Crystal, Case, Functional, Remark, Result
"H-covered Si(001)-2×1, strained by −3.0% in its plane", "reaction Ge2H6(g) + H* → GeH3* + GeH4(g) (exchange with a surface group; the two bonds swap partners) at a surface Si atom, 2.22 nm² cell", r2SCAN+rVV10, -, "ΔE_ZPE of the intrinsic activation barrier (adsorbed state → TS) -0.09 eV; change in the transition-state energy on including ZPE, versus separated reactants -0.06 eV; ZPE contribution to the adsorption energy of the precursor state before reaction 0.03 eV; change in the reaction energy on including ZPE, for separated reactants going to separated products -0.02 eV"
low-cristobalite SiO2(101) with 4.9 single silanol groups per square nanometre, "reaction O-Ta(NMe2)4* + H → O-Ta(NMe2)3* + HNMe2 (ligand's removal by a hydrogen atom; following O-H* + Ta(NMe2)5 → O-Ta(NMe2)4* + HNMe2; the grafted Ta is bonded to one O of the surface), 1.63 nm² cell", r2SCAN+rVV10, an electron probably moves on adsorption; the surface has already gained unpaired spins, ΔE_ZPE of the intrinsic activation barrier (adsorbed state → TS) -0.02 eV; ZPE contribution to the adsorption energy of the precursor state before reaction 0.15 eV
otherwise H-covered Si(001)-2×1, "reaction Ge2H6(g) → GeH3* + GeH3* (dissociative adsorption) at neighbouring atoms of two dimers in one row (bare Ge and bare Ge), 2.36 nm² cell", r2SCAN+rVV10, -, "ΔE_ZPE of the intrinsic activation barrier (adsorbed state → TS) 0.00 eV; change in the transition-state energy on including ZPE, versus separated reactants 0.00 eV; ZPE contribution to the adsorption energy of the precursor state before reaction 0.00 eV; zero-point correction to ΔE_rxn, from the separated reactants to the product 0.04 eV"
β-Si3N4(0001) with 6.0 NH2 and 6.0 NH per nm², "reaction N-H* + Hf(NEtMe)4 → N-Hf(NEtMe)3* + HNEtMe (first ligand exchange), 1.50 nm² cell", r2SCAN+rVV10, -, "ΔE_ZPE of the intrinsic activation barrier (adsorbed state → TS) -0.08 eV; change in the transition-state energy on including ZPE, versus separated reactants -0.08 eV; ZPE contribution to the adsorption energy of the precursor state before reaction 0.01 eV; change in the reaction energy on including ZPE, for separated reactants going to separated products 0.01 eV"
Ge(100)-(2×1)-H with singly H-terminated dimer atoms, "reaction Ge-H* + HfCl4 → Ge-HfCl3* + HCl (ligand exchange on a hydrogen-ended surface), 1.28 nm² cell", r2SCAN+rVV10, -, "ΔE_ZPE of the intrinsic activation barrier (adsorbed state → TS) -0.07 eV; change in the transition-state energy on including ZPE, versus separated reactants -0.06 eV; ZPE contribution to the adsorption energy of the precursor state before reaction 0.01 eV; change in the reaction energy on including ZPE, for separated reactants going to separated products -0.03 eV"
Cu(100) with 1.0×10¹⁴ cm⁻² Br adsorbed on the terrace, "etch step *Cu + *Br → CuBr(g) (the Cu is an adatom, and takes Br from the terrace), 1.01 nm² cell", r2SCAN+rVV10, -, ΔE_ZPE for the activation barrier 0.00 eV; ZPE correction to ΔE_r to the separated products -0.02 eV
otherwise clean GaN(10-10) under +3.0% in-plane strain, "reaction H* + H* → H2(g) (recombinative desorption) at two bonded surface atoms (Ga-H and N-H), 1.40 nm² cell", r2SCAN+rVV10, -, "zero-point vibrational energy correction to the barrier height -0.15 eV; ZPE correction to the reaction energy, with separated products as the final state -0.24 eV"
clean Si(001)-(2×1), "reaction BH3(g) → BH2* + H* (dissociative adsorption; BH2 goes to the As atom and H to the Si atom) at the two atoms of one dimer (bare Si and bare As), 2.36 nm² cell", r2SCAN+rVV10, the adsorbed state is at another site; the saddle may be that of another motion, ΔE_ZPE of the intrinsic activation barrier (adsorbed state → TS) -0.03 eV